Calculated properties

compound; space group; theory; magnetization M [μB per atom]
ZnZrF6; R-3; DFT-r2SCAN; 0.00
LuHfNbO6; P-1, #2; DFT-r2SCAN; 0.00